pristine Al(110) after an uptake of 4.4 Br atoms nm⁻², recoil ejection of Br from the surface, 0.90 nm² slab at 0 K, outermost Br launched along the outward normal, 1 bond to substrate Al / r2SCAN molecular dynamics (remark: this method missed its lab check on differences between elements' cohesive energies) / threshold energy for recoil ejection of Br in the form of BrAl 3.77 eV